Calculated properties

formula & symmetry & system & method & remark & γ_surf [J m⁻²] & measured \\
\hline
monoclinic YGaAlN3 & P21 & (100) slab, film 5.1 angstroms in thickness & PBE & - & 1.50 & - \\
tetragonal CuZnAl4 & I422 & (100) slab, film 6.2 angstroms in thickness & PET-MAD-S 1.6 (machine-learned potential) & - & 1.12 & - \\
trigonal In3AlN4 & P3m1 & (11-20) slab, film 3.4 angstroms in thickness & PET-MAD-S 1.6 (machine-learned potential) & - & 1.23 & - \\
monoclinic CoNiAl2 & P21 & (100) slab, film 9.1 angstroms in thickness & MACE-MPA-0 (machine-learned potential) & - & 1.92 & - \\
tetragonal KGaF4 & I-4m2 & (100) slab, film 3.7 angstroms in thickness & PET-MAD-S 1.6 (machine-learned potential) & - & 0.28 & - \\
tetragonal Zr3CN2 & I4/mmm & (001) slab, film 6.9 angstroms in thickness & r2SCAN & doubtful: it includes the strain energy of another functional's geometry & 1.34 & - \\
AuCu4Al5 & Cm & (010) surface, 4.1 Å film & r2SCAN & - & 1.28 & - \\
trigonal CrPtTe4 & P-3m1 & (10-10) slab, film 13.7 angstroms in thickness & PBE & doubtful: it includes the strain energy of another functional's geometry & 0.68 & - \\
trigonal Fe2Ni & P-3m1 & (0001) slab, film 9.7 angstroms in thickness & MEAM (force field) & - & 2.29 & - \\
orthorhombic ScInN2 & Pmmn & (010) slab, film 6.9 angstroms in thickness & rev-vdW-DF2 & doubtful: it includes the strain energy of another functional's geometry & 1.13 & - \\
orthorhombic MgCd & Pmma & (110) slab, film 6.9 angstroms in thickness & PBE & - & 0.67 & - \\
orthorhombic ZrGeSi & Fdd2 & (010) slab, film 6.8 angstroms in thickness & PET-OMat-S (machine-learned potential) & - & 1.45 & - \\
rutile GeO2 & - & (100) slab, film 11.1 angstroms in thickness & PBE+D3(BJ) & doubtful: it includes the strain energy of another functional's geometry & 1.25 & - \\
rutile MgF2 & - & (001) slab, film 4.6 angstroms in thickness & rVV10 & doubtful: it includes the strain energy of another functional's geometry & 1.27 & - \\
rock-salt AgCl & Fm-3m & (110) surface, 21.2 Å film & r²SCAN+rVV10 & doubtful: it includes the strain energy of another functional's geometry & 0.55 & - \\
L10 NiCu & - & (110) slab, film 10.5 angstroms in thickness & MEAM (force field) & - & 1.57 & - \\
HT-clinoenstatite MgSiO3 & - & (001) slab, film 7.4 angstroms in thickness & PBEsol+D3(BJ) & doubtful: it includes the strain energy of another functional's geometry & 1.82 & - \\
B20 MnSi & P213 & (001) surface, 9.1 Å film & PET-OMat-S (machine-learned potential) & - & 2.06 & - \\
trigonal Sc2AlN3 & P-3m1 & (10-10) slab, film 13.4 angstroms in thickness & PBE & - & 2.93 & - \\
orthorhombic MgZnTe2 & Pmc21 & (110) slab, film 7.8 angstroms in thickness & LDA & doubtful: it includes the strain energy of another functional's geometry & 0.34 & - \\
SnGeSeTe & R3m & (11-20) surface, 8.4 Å film & PBE & doubtful: it includes the strain energy of another functional's geometry & 0.18 & - \\
trigonal Ce2ZrO6 & P-3m1 & (10-10) slab, film 13.2 angstroms in thickness & PBEsol & doubtful: it includes the strain energy of another functional's geometry & 1.40 & - \\
B20 CoSi & - & (001) slab, film 8.8 angstroms in thickness & PBE & doubtful: it includes the strain energy of another functional's geometry & 1.87 & - \\
rhombohedral RbSbF6 & R-3 & (11-20) slab, film 7.7 angstroms in thickness & LDA & doubtful: it includes the strain energy of another functional's geometry & 0.19 & - \\
orthorhombic HfW2TiO8 & Cmmm & (010) slab, film 3.4 angstroms in thickness & PBEsol & - & 1.36 & - \\
rhombohedral Cd5SeTe4 & R3m & (010) slab, film 4.5 angstroms in thickness & r2SCAN & doubtful: it includes the strain energy of another functional's geometry & 0.23 & - \\
cubic MnAl12 & Im-3 & (001) slab, film 3.7 angstroms in thickness & r2SCAN & - & 1.15 & - \\
hexagonal Cd3Se2Te & P63mc & (10-10) slab, film 11.4 angstroms in thickness & PET-MAD-S 1.6 (machine-learned potential) & - & 0.26 & - \\
rhombohedral GeS & R3m & (11-20) slab, film 11.3 angstroms in thickness & PBEsol & - & 0.32 & - \\
fcc Co & - & (111) slab, film 4.0 angstroms in thickness & PBE & doubtful: it includes the strain energy of another functional's geometry & 2.04 & Co (Fm-3m): mean surface energy = 2.282 J/m² (high temperature, near melting point) \\
211 MAX phase Nb2AlC & - & (11-20) slab, film 6.2 angstroms in thickness & MACE-MPA-0 (machine-learned potential) & - & 2.31 & - \\
Sn & Imma & (100) surface, 8.6 Å film & PET-MAD-S 1.6 (machine-learned potential) & - & 0.42 & Sn (I41/amd): mean surface energy = 0.68 J/m² (polycrystal) \\